With optB88-vdW//r2SCAN+rVV10, we obtain for the reaction [C5H7O2]* + Hf(MeCp)2Me2 → Me* + [C5H7O2]Hf(MeCp)2Me* (Hf(MeCp)2Me2 = dimethylbis(methylcyclopentadienyl)hafnium) at a full inhibitor layer of acetylacetone (enol) (bound by Hacac + OH* → C5H7O2* + H2O; 3.3 per nm²) on amorphous HfO2 surface with an OH density of 6.7 nm⁻² (1.19 nm² supercell) (remark: not checked against measurements; from a constrained structure, not a true saddle; one patch of a glass that a learned potential made) an ETS relative to the separated reactants of 1.94 eV and an activation barrier from the adsorbed state of 2.90 eV.
With r2SCAN+rVV10, we obtain for the reaction Ru(tmm)(CO)3 → Ru(CO)3* + tmm* (Ru(tmm)(CO)3 = tricarbonyl(trimethylenemethane)ruthenium) at a full inhibitor layer of isopropanol (bound by iPrOH → C3H7O* + ½ H2; 3.4 per nm²), less one molecule per cell, on bare Cu(111) slab (1.48 nm² supercell) (remark: not checked against measurements; from a constrained structure, not a true saddle; the inhibitors move aside, over an unknown barrier; the top may be a constrained point on the way into the layer) an ETS relative to the separated reactants of -0.21 eV and a shift of the transition-state energy by the inhibitor, inhibited less uninhibited surface, each at its best site of 0.33 eV.
Calculations on the reaction SiH3(NSi2H6) → SiH2(NSi2H6)* + H* at a full inhibitor layer of aniline (bound by aniline → C6H6N* + ½ H2; 2.7 per nm²), less one molecule per cell, on bare W(110) slab (1.48 nm² supercell) with rev-vdW-DF2//r2SCAN+rVV10 (remark: not checked against measurements; from a constrained structure, not a true saddle) yield an ETS relative to the separated reactants of -3.59 eV and a shift of the transition-state energy by the inhibitor, inhibited less uninhibited surface, each at its best site of 2.40 eV.
With optB88-vdW//r2SCAN+rVV10, we obtain for the reaction Mo(CO)6 → Mo(CO)5* + CO* at a full inhibitor layer of methanethiol (bound by MeSH → CH3S* + ½ H2; 6.2 per nm²), less one molecule per cell, on clean TiN (100) facet (1.78 nm² supercell) (remark: not checked against measurements) an ETS relative to the separated reactants of 1.02 eV, an activation barrier from the adsorbed state of 1.51 eV, a shift of the transition-state energy by the inhibitor, inhibited less uninhibited surface, each at its best site of 1.84 eV and a ΔE_rxn (separated reactants → adsorbed products) of 0.21 eV.